Relaxed structures from a DFT study of these cases:
- an O vacancy with added H near the interface of monoclinic HfO2(001) on amorphous SiO2
- an O vacancy near the interface of monoclinic HfO2(001) on amorphous SiO2

They can include metastable forms and reference structures, such as a clean host or a free molecule. Learned potentials proposed many of the starting structures, and made any amorphous part.

A periodic cell (HHf50O177Si39, charge +2, net moment 1 μB), relaxed in r2SCAN:
267
Lattice="11.4649 0 0 0.1224 11.5557 0 0 0 26.6217" pbc="T T T"
O 10.53 1.844 0.089
O 0.514 4.107 0.097
O 2.915 8.637 0.096
O 7.929 8.785 0.077
O 3.48 11.336 0.097
O 1.308 6.734 0.223
O 6.156 4.247 0.311
O 2.783 2.308 0.513
O 9.628 5.309 0.515
O 0.602 9.307 0.513
O 7.465 0.208 0.631
Hf 5.689 11.406 0.684
Hf 9.993 9.017 0.964
Hf 0.787 2.232 1.241
Hf 3.221 6.812 1.233
Hf 7.776 4.468 1.252
Hf 9.142 0.769 1.395
Hf 4.753 3.193 1.398
Hf 11.52 5.557 1.61
Hf 2.404 10.141 1.558
O 3.651 4.926 1.711
Hf 6.829 7.986 1.692
O 1.196 0.313 1.775
O 8.306 2.653 1.784
O 5.82 9.667 1.844
O 10.637 7.36 2.011
O 5.461 1.42 2.356
O 7.713 6.157 2.439
O 10.128 10.649 2.399
O 0.896 3.787 2.562
O 3.244 8.347 2.591
O 10.815 1.731 2.735
O 8.551 8.642 2.684
O 6.297 3.98 2.818
O 1.728 6.279 2.762
O 3.865 10.937 2.788
O 3.543 2.858 3.211
O 10.298 5.104 3.217
O 8.15 0.538 3.272
O 1.251 9.743 3.278
O 5.779 7.511 3.366
Hf 0.206 -0.001 3.681
Hf 7.148 2.263 3.699
Hf 2.601 4.579 3.742
Hf 9.473 6.967 3.731
Hf 4.832 9.346 3.771
Hf 3.97 1.05 4.045
Hf 8.663 10.294 4.112
Hf 10.847 3.326 4.188
Hf 6.298 5.646 4.18
Hf 1.733 7.951 4.195
O 1.934 0.785 4.401
O 6.646 9.979 4.439
O 8.848 3.025 4.498
O 4.303 5.358 4.47
O 11.212 7.527 4.571
O 5.866 1.304 5.028
O 10.544 10.545 5.048
O 1.31 3.625 5.107
O 8.207 5.922 5.094
O 3.636 8.256 5.157
O 11.148 1.466 5.337
O 4.377 10.727 5.348
O 6.595 3.782 5.383
O 2.049 6.074 5.397
O 8.94 8.38 5.35
O 3.592 2.049 5.891
O 1.342 8.968 5.935
O 8.268 11.289 5.908
O 10.489 4.378 5.952
O 5.937 6.614 6.003
Hf 1.59 1.724 6.312
Hf 6.271 10.949 6.318
Hf 8.469 4.043 6.369
Hf 3.913 6.346 6.394
Hf 10.822 8.61 6.375
Hf 9.894 0.408 6.734
Hf 5.315 2.743 6.736
Hf 0.762 5.056 6.818
Hf 7.681 7.335 6.803
Hf 3.108 9.649 6.775
O 2.139 11.437 7.038
O 8.962 2.226 7.125
O 4.373 4.534 7.139
O 6.711 9.116 7.096
O 11.313 6.852 7.239
O 10.872 10.26 7.648
O 6.2 1.029 7.652
O 1.645 3.336 7.711
O 8.565 5.64 7.758
O 3.998 7.938 7.764
O 0.091 1.272 7.947
O 4.773 10.502 7.934
O 7.008 3.608 7.996
O 2.436 5.901 8.036
O 9.336 8.182 8.019
O 8.811 0.066 8.512
O 4.269 2.421 8.534
O 2.004 9.289 8.511
O 11.146 4.697 8.619
O 6.65 7.016 8.663
Hf 7.904 1.862 8.925
Hf 1.081 11.104 8.899
Hf 3.318 4.201 8.996
Hf 5.658 8.795 8.964
Hf 10.221 6.507 9.09
Hf 4.692 0.589 9.305
Hf 0.153 2.882 9.392
Hf 9.372 9.815 9.38
Hf 7.089 5.194 9.46
Hf 2.488 7.544 9.481
O 2.697 0.245 9.667
O 7.383 9.52 9.726
O 9.629 2.425 9.865
O 5.086 4.873 9.867
O 0.523 7.082 9.928
O 11.258 10.121 10.207
O 6.585 0.833 10.254
O 2.022 3.17 10.303
O 8.964 5.369 10.396
O 4.432 7.725 10.392
O 0.452 0.984 10.548
O 7.329 3.283 10.542
O 5.128 10.226 10.518
O 2.828 5.599 10.644
O 9.683 7.92 10.712
O 4.309 1.613 11.071
O 2.111 8.827 11.112
O 8.963 10.949 11.133
O 11.248 3.852 11.261
Hf 2.303 1.202 11.547
O 6.71 6.099 11.508
Hf 9.21 3.609 11.61
Hf 7.053 10.454 11.617
Hf 4.702 5.902 11.656
Hf 0.111 8.24 11.725
Hf 6.123 2.184 11.812
Hf 10.747 11.528 11.848
Hf 3.858 9.456 11.92
Hf 1.548 4.585 12.053
O 3.024 11.133 12.348
Hf 8.402 7.018 12.391
O 7.515 8.748 12.365
O 5 3.845 12.499
O 1.461 6.87 12.586
O 10.989 9.821 12.713
O 9.635 1.653 12.795
O 7.211 0.658 12.883
O 2.533 2.881 12.852
O 4.013 7.686 13.001
O 0.702 0.654 13.14
O 7.602 3.062 13.056
O 9.344 4.929 13.094
O 5.457 10.499 13.093
O 10.474 7.06 13.159
O 3.277 5.378 13.288
O 4.771 1.581 13.609
Si 3.989 3.088 13.56
Si 2.715 6.875 13.609
Si 8.248 1.697 13.66
O 0.462 4.768 13.662
Si 10.577 5.58 13.946
Si 5.033 0.034 14.259
O 1.605 9.829 14.263
O 8.064 6.921 14.354
Si 0.845 11.3 14.473
O 10.796 11.043 15.047
O 3.869 3.498 15.071
O 2.306 7.41 15.081
O 3.934 11.003 15.095
O 8.21 1.672 15.279
O 6.144 0.248 15.397
O 10.399 5.409 15.543
Si 1.599 8.803 15.538
O 8.948 9.131 15.503
O 1.543 0.431 15.709
Si 8.213 7.688 15.752
O 11.506 8.637 15.912
Si 10.34 9.781 15.977
Si 6.894 1.392 16.244
Si 2.905 11.124 16.322
O 6.005 2.751 16.422
O 6.747 7.896 16.374
Si 4.611 3.593 16.492
O 2.41 9.61 16.701
O 4.784 5.176 16.754
O 9.011 6.93 16.974
Si 10.238 5.885 17.078
O 3.551 2.992 17.541
O 10.221 10.311 17.482
O 3.434 0.333 17.575
O 0.13 6.609 17.584
O 4.559 7.733 17.631
O 7.208 0.798 17.713
Si 6.067 8.347 17.75
Si 4.19 6.17 17.894
O 6.298 9.932 17.86
O 2.61 6.003 18.071
O 10.003 4.705 18.209
Si 3.09 1.704 18.381
O 1.512 1.712 18.695
Si 7.035 11.092 18.716
Si 1.206 6.374 18.757
O 6.658 7.712 19.142
Si 10.065 10.575 19.053
O 4.951 5.69 19.243
O 10.752 0.36 19.432
O 8.47 10.679 19.367
O 1.366 7.706 19.645
O 3.981 1.741 19.714
Si 10.719 4.38 19.658
O 0.67 5.169 19.696
Si 0.383 1.468 19.833
O 10.759 9.37 19.899
O 5.965 11.396 19.89
O 11.006 2.831 19.971
Si 6.143 6.455 20.005
O 7.372 5.461 20.289
Si 0.739 8.917 20.479
O 1.825 10.132 20.455
Si 4.824 0.788 20.695
O 9.807 4.874 20.913
O 1.179 1.012 21.201
Si 8.336 5.031 21.508
O 5.484 6.851 21.458
O 5.827 1.717 21.555
Si 2.199 11.253 21.575
O 3.805 11.552 21.572
O 5.196 4.209 21.992
O 0.555 8.484 22.046
O 7.741 3.63 22.135
Si 6.249 3.024 22.363
Si 5.065 5.727 22.527
O 8.307 6.221 22.647
O 1.724 10.622 23.027
O 3.59 5.893 23.154
Si 0.766 9.34 23.391
O 6.014 5.864 23.84
O 6.077 2.555 23.922
Si 7.418 6.638 23.937
O 10.806 9.799 23.991
O 7.096 8.195 24.215
O 10.163 0.715 24.328
O 11.422 2.975 24.418
O 8.3 10.428 24.502
O 3.562 1.476 24.606
O 1.769 4.888 24.567
Si 3.315 5.211 24.586
O 1.384 8.399 24.58
O 10.703 5.458 24.752
Si 9.831 10.779 24.798
Si 4.845 2.458 24.927
O 4.157 3.928 25.04
Si 0.368 4.377 25.105
Si 11.154 1.604 25.196
O 8.158 6.08 25.274
H 4.126 7.159 25.335
Si 7.281 9.425 25.27
O 1.158 1.008 25.675
O 3.745 6.36 25.727
O 5.942 10.192 25.709
Si 9.692 6.216 25.753
Si 2.779 1.101 25.98
O 10.224 7.698 26.012
Si 1.398 8.248 26.176
O 5.267 1.856 26.391
O 9.983 10.765 26.425

A periodic cell (HHf50O177Si39, charge +2, net moment 1 μB), relaxed in r2SCAN:
267
Lattice="11.4649 0 0 0.1224 11.5557 0 0 0 26.6217" pbc="T T T"
O 10.518 1.855 0.085
O 0.53 4.108 0.102
O 2.901 8.676 0.11
O 7.924 8.802 0.075
O 3.49 11.354 0.109
O 6.154 4.419 0.231
O 1.275 6.761 0.228
O 2.784 2.314 0.524
O 9.662 5.311 0.511
O 0.589 9.324 0.501
O 7.454 0.246 0.626
Hf 5.686 11.397 0.655
Hf 10.005 9.024 0.958
Hf 3.286 6.779 1.129
Hf 0.769 2.235 1.244
Hf 7.869 4.523 1.239
Hf 9.144 0.772 1.38
Hf 4.655 3.144 1.455
Hf 0.105 5.573 1.614
Hf 2.402 10.125 1.563
O 8.318 2.701 1.741
Hf 6.837 8.012 1.688
O 1.195 0.323 1.778
O 3.665 4.908 1.793
O 5.809 9.674 1.824
O 10.633 7.361 2.001
O 5.439 1.417 2.37
O 7.747 6.147 2.433
O 10.117 10.663 2.391
O 0.901 3.781 2.57
O 3.255 8.356 2.583
O 10.8 1.737 2.728
O 6.291 3.985 2.721
O 8.56 8.644 2.686
O 1.732 6.274 2.765
O 3.858 10.934 2.798
O 3.512 2.826 3.204
O 10.296 5.102 3.198
O 8.142 0.562 3.257
O 1.234 9.738 3.268
O 5.801 7.512 3.364
Hf 0.204 0.001 3.674
Hf 7.131 2.277 3.678
Hf 2.6 4.598 3.748
Hf 9.488 6.972 3.728
Hf 4.82 9.336 3.761
Hf 3.965 1.021 4.064
Hf 8.657 10.306 4.101
Hf 10.847 3.333 4.18
Hf 6.296 5.645 4.167
Hf 1.752 7.949 4.169
O 1.929 0.771 4.412
O 6.643 9.988 4.423
O 8.838 3.037 4.471
O 4.315 5.335 4.483
O 11.225 7.523 4.562
O 5.868 1.309 5.022
O 10.54 10.549 5.038
O 1.305 3.625 5.112
O 8.205 5.923 5.08
O 3.643 8.249 5.154
O 11.142 1.47 5.329
O 6.585 3.781 5.341
O 8.948 8.382 5.344
O 4.377 10.723 5.347
O 2.059 6.07 5.39
O 3.588 2.048 5.89
O 10.482 4.382 5.943
O 1.35 8.97 5.919
O 8.267 11.291 5.898
O 5.941 6.611 5.989
Hf 1.582 1.724 6.312
Hf 8.465 4.045 6.349
Hf 6.274 10.945 6.311
Hf 3.918 6.343 6.392
Hf 10.832 8.61 6.363
Hf 9.893 0.407 6.725
Hf 5.313 2.742 6.73
Hf 0.762 5.054 6.814
Hf 7.686 7.336 6.791
Hf 3.104 9.646 6.772
O 2.142 11.438 7.04
O 8.957 2.227 7.109
O 4.379 4.533 7.14
O 6.713 9.115 7.086
O 11.316 6.852 7.23
O 6.198 1.028 7.643
O 10.874 10.26 7.638
O 1.646 3.334 7.711
O 8.564 5.638 7.743
O 3.998 7.937 7.76
O 0.089 1.272 7.941
O 4.775 10.499 7.93
O 7.004 3.61 7.974
O 2.436 5.899 8.028
O 9.338 8.181 8.012
O 8.809 0.066 8.502
O 4.27 2.42 8.529
O 1.999 9.286 8.504
O 11.146 4.696 8.611
O 6.65 7.015 8.651
Hf 7.903 1.862 8.912
Hf 1.081 11.104 8.895
Hf 3.318 4.2 8.993
Hf 5.659 8.794 8.958
Hf 10.22 6.507 9.082
Hf 4.689 0.586 9.299
Hf 0.153 2.882 9.389
Hf 7.09 5.194 9.447
Hf 9.37 9.814 9.372
Hf 2.486 7.542 9.477
O 2.696 0.243 9.667
O 7.382 9.517 9.721
O 9.627 2.425 9.854
O 5.088 4.875 9.859
O 0.521 7.081 9.92
O 6.583 0.833 10.244
O 11.256 10.12 10.2
O 2.023 3.169 10.304
O 8.964 5.362 10.378
O 4.432 7.725 10.386
O 0.452 0.985 10.544
O 7.325 3.283 10.527
O 5.128 10.225 10.513
O 2.828 5.599 10.634
O 9.681 7.917 10.707
O 4.308 1.608 11.069
O 2.109 8.826 11.105
O 8.961 10.95 11.123
O 11.246 3.852 11.254
Hf 2.302 1.203 11.549
O 6.713 6.103 11.5
Hf 9.207 3.611 11.599
Hf 4.704 5.903 11.647
Hf 7.051 10.456 11.611
Hf 0.106 8.239 11.719
Hf 6.122 2.185 11.803
Hf 10.744 11.528 11.842
Hf 3.856 9.457 11.915
Hf 1.549 4.583 12.049
O 3.019 11.131 12.346
Hf 8.396 7.022 12.4
O 7.516 8.754 12.367
O 5.001 3.847 12.485
O 1.457 6.865 12.574
O 10.984 9.82 12.704
O 9.633 1.654 12.785
O 7.209 0.66 12.873
O 2.538 2.882 12.858
O 7.602 3.064 13.045
O 4.009 7.688 12.995
O 0.697 0.65 13.14
O 9.341 4.933 13.083
O 5.453 10.504 13.085
O 10.47 7.063 13.161
O 3.276 5.378 13.274
O 4.772 1.588 13.612
Si 3.997 3.099 13.56
Si 2.711 6.874 13.598
Si 8.247 1.697 13.651
O 0.459 4.767 13.654
Si 10.575 5.579 13.941
Si 5.03 0.036 14.255
O 1.597 9.819 14.256
O 8.049 6.921 14.36
Si 0.837 11.29 14.471
O 10.786 11.032 15.04
O 3.911 3.543 15.063
O 2.296 7.399 15.07
O 3.927 11.008 15.087
O 8.209 1.667 15.27
O 6.145 0.238 15.391
O 10.398 5.403 15.536
Si 1.59 8.792 15.531
O 8.937 9.123 15.508
O 1.532 0.415 15.71
Si 8.204 7.679 15.765
O 11.498 8.629 15.909
Si 10.331 9.772 15.976
Si 6.899 1.378 16.241
Si 2.9 11.11 16.318
O 6.009 2.732 16.432
O 6.746 7.876 16.408
Si 4.622 3.586 16.503
O 2.411 9.593 16.69
O 4.815 5.153 16.827
O 9.015 6.92 16.976
Si 10.24 5.874 17.075
O 3.534 2.963 17.51
O 10.216 10.306 17.479
O 3.425 0.309 17.577
O 0.131 6.598 17.582
O 7.221 0.777 17.704
O 4.554 7.718 17.654
Si 6.061 8.332 17.782
Si 4.187 6.158 17.94
O 6.292 9.918 17.875
O 2.604 5.982 18.074
O 10.003 4.69 18.2
Si 3.08 1.687 18.37
O 1.503 1.699 18.684
Si 7.036 11.082 18.719
Si 1.202 6.361 18.761
Si 10.063 10.561 19.052
O 6.636 7.712 19.188
O 4.908 5.716 19.323
O 10.748 0.346 19.432
O 8.469 10.664 19.371
O 1.366 7.692 19.649
O 3.976 1.739 19.7
Si 10.713 4.366 19.652
O 0.662 5.157 19.696
Si 0.378 1.456 19.827
O 10.759 9.353 19.89
O 5.97 11.407 19.89
O 10.999 2.817 19.963
Si 6.126 6.459 20.067
O 7.358 5.455 20.305
Si 0.737 8.907 20.478
O 1.822 10.123 20.45
Si 4.818 0.792 20.688
O 9.797 4.856 20.904
O 1.177 1.005 21.193
Si 8.332 5.016 21.512
O 5.522 6.842 21.545
O 5.806 1.727 21.555
Si 2.197 11.246 21.568
O 3.802 11.549 21.561
O 5.183 4.21 22.048
O 0.547 8.485 22.045
O 7.734 3.619 22.143
Si 6.24 3.02 22.377
Si 5.065 5.724 22.613
O 8.333 6.202 22.658
O 1.722 10.623 23.022
O 3.618 5.935 23.255
Si 0.766 9.341 23.39
O 6.099 2.512 23.933
O 6.071 5.795 23.903
Si 7.446 6.62 23.946
O 10.806 9.811 23.988
O 7.136 8.176 24.216
O 10.158 0.724 24.325
O 11.394 2.993 24.421
O 8.299 10.431 24.49
O 3.569 1.47 24.626
O 1.817 4.813 24.555
O 1.371 8.403 24.58
Si 3.34 5.272 24.708
O 10.753 5.484 24.758
Si 9.828 10.787 24.791
Si 4.85 2.45 24.925
O 4.231 3.936 25.034
Si 0.405 4.38 25.102
Si 11.142 1.619 25.191
O 8.184 6.045 25.291
Si 7.285 9.421 25.255
O 1.151 1.032 25.682
Si 9.726 6.226 25.744
O 5.954 10.208 25.686
O 3.726 6.244 25.907
Si 2.769 1.104 25.988
H 5.883 4.81 26.007
O 10.198 7.721 25.998
Si 1.41 8.264 26.173
O 5.288 1.911 26.419
O 9.967 10.782 26.422

A periodic cell (HHf50O177Si39, charge +2, net moment 1 μB), relaxed in r2SCAN:
267
Lattice="11.4649 0 0 0.1224 11.5557 0 0 0 26.6217" pbc="T T T"
O 10.515 1.834 0.098
O 0.523 4.111 0.109
O 2.899 8.713 0.074
O 7.875 8.786 0.053
O 3.521 11.351 0.083
O 1.268 6.783 0.233
O 6.187 4.291 0.329
O 2.793 2.316 0.536
O 9.646 5.326 0.516
O 0.59 9.339 0.513
O 7.39 0.123 0.655
Hf 5.6 11.528 0.933
Hf 10.006 9.022 0.971
Hf 3.296 6.797 1.109
Hf 0.778 2.242 1.242
Hf 7.813 4.478 1.262
Hf 9.095 0.754 1.38
Hf 4.763 3.267 1.391
Hf 0.096 5.577 1.611
Hf 2.4 10.14 1.556
Hf 6.825 7.969 1.696
O 1.208 0.329 1.778
O 8.285 2.635 1.771
O 3.668 4.941 1.778
O 5.802 9.643 1.8
O 10.64 7.372 2.009
O 5.489 1.449 2.369
O 10.125 10.669 2.393
O 7.728 6.159 2.451
O 0.915 3.788 2.571
O 3.256 8.393 2.565
O 10.807 1.743 2.732
O 8.557 8.652 2.67
O 3.946 11.005 2.715
O 6.314 3.986 2.829
O 1.738 6.289 2.761
O 3.58 2.873 3.23
O 10.312 5.113 3.213
O 8.137 0.544 3.269
O 1.265 9.764 3.279
O 5.801 7.526 3.386
Hf 0.204 0.017 3.674
Hf 7.174 2.289 3.724
Hf 2.62 4.606 3.74
Hf 9.487 6.973 3.726
Hf 4.824 9.345 3.751
Hf 3.958 1.077 4.076
Hf 8.666 10.296 4.108
Hf 10.872 3.341 4.183
Hf 6.312 5.654 4.193
Hf 1.755 7.952 4.164
O 1.941 0.791 4.403
O 6.641 10 4.414
O 8.867 3.042 4.495
O 4.324 5.362 4.492
O 11.225 7.54 4.559
O 5.868 1.32 5.029
O 10.547 10.557 5.04
O 1.325 3.631 5.114
O 8.222 5.932 5.101
O 3.648 8.256 5.144
O 11.154 1.475 5.333
O 8.948 8.391 5.341
O 4.367 10.731 5.324
O 6.615 3.788 5.391
O 2.062 6.082 5.394
O 3.595 2.048 5.915
O 1.355 8.969 5.921
O 8.268 11.294 5.901
O 10.503 4.387 5.951
O 5.95 6.617 6.014
Hf 1.585 1.734 6.321
Hf 6.269 10.956 6.304
Hf 8.488 4.056 6.376
Hf 3.924 6.352 6.395
Hf 10.84 8.615 6.363
Hf 9.897 0.412 6.729
Hf 5.327 2.753 6.747
Hf 0.775 5.064 6.817
Hf 7.694 7.346 6.802
Hf 3.107 9.653 6.765
O 2.139 11.441 7.033
O 8.967 2.232 7.121
O 4.383 4.54 7.146
O 6.714 9.125 7.082
O 11.321 6.858 7.232
O 6.207 1.032 7.649
O 10.88 10.267 7.638
O 1.653 3.341 7.717
O 8.574 5.648 7.761
O 4.004 7.949 7.758
O 0.095 1.281 7.944
O 4.776 10.512 7.92
O 7.018 3.615 8
O 2.444 5.908 8.034
O 9.345 8.189 8.012
O 8.819 0.072 8.506
O 4.285 2.432 8.543
O 2.007 9.294 8.504
O 11.153 4.703 8.618
O 6.66 7.026 8.663
Hf 7.911 1.866 8.925
Hf 1.086 11.109 8.894
Hf 3.325 4.208 9
Hf 5.662 8.803 8.955
Hf 10.226 6.514 9.087
Hf 4.697 0.592 9.302
Hf 0.158 2.889 9.393
Hf 9.377 9.819 9.373
Hf 7.095 5.203 9.463
Hf 2.493 7.551 9.478
O 2.701 0.254 9.661
O 7.386 9.531 9.715
O 9.634 2.43 9.863
O 5.093 4.881 9.869
O 0.529 7.088 9.923
O 11.263 10.127 10.201
O 6.59 0.839 10.251
O 2.028 3.175 10.306
O 8.971 5.375 10.396
O 4.437 7.732 10.387
O 0.457 0.99 10.545
O 7.334 3.289 10.544
O 5.131 10.232 10.508
O 2.833 5.605 10.642
O 9.688 7.927 10.704
O 4.314 1.611 11.073
O 2.115 8.832 11.107
O 8.966 10.956 11.125
O 11.252 3.855 11.26
Hf 2.308 1.206 11.547
O 6.714 6.104 11.506
Hf 9.213 3.612 11.611
Hf 7.056 10.461 11.609
Hf 4.705 5.907 11.656
Hf 0.113 8.246 11.72
Hf 6.127 2.189 11.812
Hf 10.749 11.534 11.843
Hf 3.864 9.459 11.914
Hf 1.554 4.587 12.052
O 3.023 11.132 12.342
Hf 8.402 7.023 12.391
O 7.519 8.755 12.357
O 5.002 3.848 12.499
O 1.462 6.873 12.58
O 10.988 9.826 12.705
O 9.636 1.656 12.795
O 7.214 0.661 12.879
O 2.537 2.882 12.854
O 4.013 7.69 12.997
O 0.702 0.655 13.139
O 7.605 3.065 13.059
O 9.345 4.935 13.091
O 5.458 10.503 13.084
O 10.473 7.067 13.154
O 3.278 5.382 13.285
O 4.774 1.583 13.61
Si 3.993 3.09 13.563
Si 2.714 6.879 13.604
Si 8.249 1.697 13.661
O 0.464 4.773 13.657
Si 10.581 5.586 13.939
Si 5.033 0.033 14.255
O 8.046 6.922 14.349
O 1.6 9.825 14.257
Si 0.841 11.296 14.47
O 10.791 11.039 15.04
O 3.877 3.507 15.072
O 2.301 7.408 15.076
O 3.929 10.998 15.083
O 8.208 1.665 15.28
O 6.142 0.24 15.394
O 10.402 5.42 15.533
Si 1.592 8.799 15.533
O 8.939 9.123 15.49
O 1.54 0.425 15.707
Si 8.197 7.684 15.751
O 11.499 8.634 15.905
Si 10.329 9.774 15.966
Si 6.891 1.381 16.245
Si 2.905 11.117 16.314
O 6.003 2.739 16.425
O 6.737 7.89 16.386
Si 4.611 3.586 16.499
O 2.407 9.604 16.694
O 4.789 5.164 16.778
O 8.998 6.923 16.967
Si 10.229 5.884 17.07
O 3.546 2.977 17.538
O 10.197 10.303 17.47
O 3.441 0.321 17.565
O 0.109 6.618 17.592
O 4.543 7.722 17.629
O 7.2 0.783 17.713
Si 6.05 8.333 17.763
Si 4.171 6.161 17.903
O 6.281 9.92 17.869
O 2.587 5.994 18.049
O 9.996 4.686 18.179
Si 3.084 1.687 18.374
O 1.504 1.683 18.673
Si 7.021 11.079 18.72
Si 1.192 6.361 18.754
Si 10.05 10.554 19.043
O 6.622 7.701 19.164
O 4.902 5.695 19.272
O 10.744 0.333 19.425
O 8.457 10.662 19.368
Si 10.706 4.356 19.628
O 3.962 1.723 19.716
O 0.657 5.144 19.677
O 1.36 7.68 19.659
Si 0.373 1.446 19.811
O 10.993 2.805 19.933
O 10.745 9.341 19.876
O 5.955 11.389 19.896
Si 6.107 6.442 20.032
O 7.341 5.442 20.277
Si 0.72 8.898 20.474
O 1.804 10.114 20.451
Si 4.806 0.775 20.7
O 9.784 4.837 20.875
O 1.168 1.003 21.183
Si 8.319 5 21.48
O 5.476 6.823 21.497
O 5.797 1.698 21.574
Si 2.177 11.241 21.565
O 3.787 11.527 21.571
O 5.162 4.185 22.016
O 0.515 8.484 22.042
O 7.719 3.606 22.115
Si 6.227 3.01 22.375
Si 5.047 5.702 22.577
O 8.338 6.191 22.617
O 1.689 10.624 23.02
O 3.613 5.909 23.248
Si 0.723 9.345 23.383
O 6.069 5.786 23.84
O 6.101 2.526 23.936
Si 7.446 6.583 23.909
O 10.752 9.807 23.968
O 7.127 8.16 24.157
O 10.155 0.725 24.335
O 11.383 2.998 24.436
O 8.256 10.453 24.516
O 3.591 1.476 24.623
O 1.821 4.817 24.571
O 1.336 8.426 24.58
Si 3.355 5.265 24.717
O 10.767 5.505 24.77
Si 9.807 10.795 24.794
Si 4.87 2.469 24.949
O 4.206 3.926 25.08
Si 0.406 4.388 25.108
Si 11.145 1.621 25.204
Si 7.32 9.351 25.225
H 5.054 9.766 25.231
O 8.195 6.068 25.253
O 5.876 10.115 25.599
O 1.164 1.04 25.683
Si 9.718 6.227 25.752
O 3.703 6.293 25.883
Si 2.79 1.128 25.988
O 10.179 7.735 26.01
Si 1.398 8.277 26.171
O 5.285 1.868 26.427
O 9.938 10.772 26.421
